hexagonal Mn₅Si₃ was studied in a test of r2SCAN's magnetic order (no splitting calculated), where its HSE06 mean altermagnetic band splitting equals 0.000 eV.
Pt₅TlAs [P4/mmm] was studied in DFT (r2SCAN), where its shear modulus of elasticity equals 53 GPa and its E equals 147 GPa.
Within r2SCAN+rVV10, Y(OH)F2·H2O [P21/c] is found to have a heat of formation of -2.52 eV/atom.
Within DFT (r2SCAN), CaZn₂Sb₂ [P3̄m1] is found to have a net magnetic moment μ of 0.00 μB/atom.
AgSiBO₄ [I4̄] was studied in DFT (r2SCAN), where its volume equals 11.2 Å^3/atom.
zinc titanium nitride [P3m1] (compare: structure) was studied in RPBE against the same structure, where its relative energy ΔE_RPBE with respect to the trial's reported lower-energy structure equals 84 meV atom⁻¹.
Within r2SCAN+rVV10, SrSnS₂ [P4₁2₁2] is found to have a net magnetic moment μ of 0.00 μB/atom.
Rb₂SiH₆ [Fm3̄m] was studied in hybrid DFT (HSE06), where its calculated smallest valence-to-conduction band separation at the same k-point equals 3.58 eV.